Compound	Symmetry	System	Theory	Largest shift of a host atom [Å]
BiGe<sub>2</sub>Sb<sub>3</sub>Te<sub>8</sub>	Pm	neutral Cu<sub>i</sub> defect, cell size N<sub>atoms</sub> = 28	PBEsol	0.376